Task: estimate the SOGGA result for Mn5Si3 in P63/mcm.
Answer: density of states within about 0.4 eV of the Fermi level 1.179 states/eV per atom

Q: What does vdW-DF3-opt2 give for ZnGeTe in No. 156?
A: The density of states within about 0.4 eV of the Fermi level is 0.377 states/eV per atom.

Q: What does r²SCAN+SOC give for Nb on the Zr site in scandium zirconium tin nitride Sc3ZrSn2N2 in No. 156 (substituted fraction x = 1/4)?
A: The density of states within about 0.4 eV of the Fermi level is 0.368 states/eV per atom.

Q: What does HSE12 give for V3Mo3Al intermetallic in No. 2?
A: The density of states within about 0.4 eV of the Fermi level is 0.500 states/eV per atom.

Q: What does HSE03 give for Bi on the Sn site (site 2 of 3) in La2PdCu3Sn4 intermetallic in No. 21 (substituted fraction x = 1/12)?
A: The density of states within about 0.4 eV of the Fermi level is 0.364 states/eV per atom.

Q: What does MS-PBEl give for GeSi5C2 in No. 156?
A: The density of states within about 0.4 eV of the Fermi level is 0.170 states/eV per atom.

Q: What does MS-B86bl give for Pt4AlGa intermetallic in No. 26?
A: The density of states within about 0.4 eV of the Fermi level is 0.410 states/eV per atom.

Task: estimate the DFT-PBEsol result for B on the N site (4-fold site) in hafnium nitride Hf4N5 in No. 87 (substituted fraction x = 1/20).
Answer: density of states within about 0.4 eV of the Fermi level 0.197 states/eV per atom

Q: What does rVV10 give for neutral antisite W on the Li sublattice in lithium tungsten fluoride Li2WF6 in No. 162 (simulation box of 27 atoms)?
A: The density of states within about 0.4 eV of the Fermi level is 0.825 states/eV per atom.

Q: What does optB88-vdW give for a neutral missing Ag atom in NbAu4Ag intermetallic in No. 123 (simulation box of 24 atoms)?
A: The density of states within about 0.4 eV of the Fermi level is 0.504 states/eV per atom.

Q: What does HISS give for MgIrZn2 intermetallic in No. 139?
A: The density of states within about 0.4 eV of the Fermi level is 0.272 states/eV per atom.

Q: What does DFT-HSE06 give for Ta on the Nb site (14-fold site) in Ti2Nb5Mo intermetallic in No. 139 (substituted fraction x = 1/20)?
A: The density of states within about 0.4 eV of the Fermi level is 1.112 states/eV per atom.

Task: estimate the DFT (LDA) result for a neutral missing Co atom in Co8NiB2Si4 in No. 121 (simulation box of 30 atoms).
Answer: density of states within about 0.4 eV of the Fermi level 0.830 states/eV per atom

Task: estimate the MS-PBEl result for the tantalum niobium tungsten carbide Ta3NbW2C3 in No. 156.
Answer: density of states within about 0.4 eV of the Fermi level 0.355 states/eV per atom

Task: estimate the DFT-HSE06 result for a neutral Ta vacancy (14-fold site) in TiTa in P4/mmm (32-atom cell).
Answer: density of states within about 0.4 eV of the Fermi level 1.077 states/eV per atom

Task: estimate the DFT-PBEsol result for Zn on the Co site in cesium cobalt selenide CsCo2Se2 in No. 139 (Zn doping level: 10%).
Answer: density of states within about 0.4 eV of the Fermi level 0.832 states/eV per atom, spin polarisation near the Fermi level 2.86 %, net spin moment of the cell 10.13 μB and largest spin moment on one atom 1.110 μB